DFT results

[PBE0-D3(BJ)//ωB97X-D3(BJ)] gaseous CH2I2, name: diiodomethane: vertical ionization energy = 9.04 eV
[transition-state theory on rev-vdW-DF2//r²SCAN+rVV10] β-phase Si3N4 (0001) surface functionalized with NH2 at 6.0 groups/nm² and NH at 6.0 groups/nm², etch step (*N)ZrF3 + H2O(g) → *NH + ZrF3(OH)(g) (H2O breaking the last Zr-N back bond; once the site has reacted with 2 HF; Zr in place of the reacting Si atom; the site also has a dative bond to *NH2), cell area 1.50 nm² (remark: r2SCAN+rVV10 missed its lab check on barriers; the products lie above the transition state): log10 of the rate of crossing the barrier in s⁻¹ (from the gas at 1 Torr, per free site, 25 °C) = 0.0, log10 of the rate of crossing the barrier in s⁻¹ (from the gas at 1 Torr, per free site, 250 °C) = 0.5, log10 of the rate of crossing the barrier in s⁻¹ (from the gas at 1 Torr, per free site, 600 °C) = 0.8, log10 of the rate constant of crossing the barrier in s⁻¹ (from the adsorbed state, 25 °C) = 4.3, log10 of the rate constant of crossing the barrier in s⁻¹ (from the adsorbed state, 250 °C) = 7.8, log10 of the rate constant of crossing the barrier in s⁻¹ (from the adsorbed state, 600 °C) = 9.6
[B3LYP-D4/C-PCM] intermediate in the aqueous cleavage of the Zr-N bond of Zr(OH)3-NHZr(OH)3 (a cluster model of the oxidised surface of a nitride of Zr) by HF, 3 further explicit waters, etchant at 1 mol/L, a path on which the metal first binds the new group; at this point: with the bond whole and a new group other than water on the metal: Zr-N distance (bond to the leaving group) = 2.306 Å, Zr-F distance (new bond) = 2.011 Å, angle between the new bond and the bond to the leaving group = 159 degrees
[HISS] alpha-quartz SiO2 [P3221], Br on O's site, net spin 0 μB at charge +1 and 1 μB at charge 0 (remark: one vibration describes it poorly; such barriers missed their lab check, and real ones can be far lower): classical capture barrier from the configuration-coordinate curves (hole capture at charge 0) = 2.49 eV
[optB88-vdW//rev-vdW-DF2] adsorbed AlH2(N(CH3)3) on Ru(0001) (remark: the same calculation in rev-vdW-DF2 missed its lab check): formation energy (against Al(s), CH4(g), NH3(g) and H2(g)) = -1.02 eV
[ωB97X-D3(BJ)] gaseous AlMe(NH3), name: ammine(methyl)aluminium: zero-point energy = 1.965 eV
[r²SCAN-D4//ωB97X-D3(BJ)] dissociative attachment process e + AlCl(SH) → Cl⁻ + Al(SH) in the gas phase (remark: not checked against measurements): thermochemical threshold energy at 0 K = 0.07 eV
[r²SCAN-D4/SMD//B3LYP-D4] W-O cleavage by aqueous acetic acid in a WO2(OH)-OWO2OH cluster representing WO3, extra explicit waters: 3, etchant: 1 M, path: new group binds to the metal first (remark: this method missed its lab check; the change with temperature is unreliable; rough, as its top isn't a saddle; the metal has fewer neighbors than in many solids, so may react far more easily than its film; the metal may hold too few waters; ωB97M-V's barriers on metals are below measured ones; forms with a further bridge, which can be much lower, were left out): log10 of the Eyring rate per bond in s⁻¹ (80 °C, 1 mol/L of etchant) = 5.5
[DFT-r2SCAN] (120) twin plane in monoclinic ZrO2 (remark: not checked against measurements): grain boundary energy = 1.520 J/m², excess volume per area = 0.25 Å
[RPBE//rev-vdW-DF2] Zr4Al3 [P6/mmm]: formation energy = -0.46 eV per atom
[RPBE//rev-vdW-DF2] Mo(NH3)(OH)* rearrangement to Mo(H2O)(NH2)* over Mo/N-terminated β-Mo2N(001) (remark: only an estimate, as no saddle converged; further bonds break past the saddle): activation barrier from the adsorbed reactant = 1.13 eV
[transition-state theory on HSE06-D3(BJ)//r²SCAN+rVV10] otherwise H-covered Si(001)-2×1, reaction Si2H6(g) → SiH3* + SiH3* (dissociative adsorption; SiH3 goes to the Si atom and SiH3 to the Ga atom) at the two atoms of one dimer (bare Si and bare Ga), 2.36 nm² cell (remark: r2SCAN+rVV10 missed its lab check on barriers): log10 of the rate constant of crossing the barrier in s⁻¹ (from the adsorbed state, 800 °C) = 10.0, log10 of the rate constant of crossing the barrier in s⁻¹ (from the adsorbed state, 1000 °C) = 10.4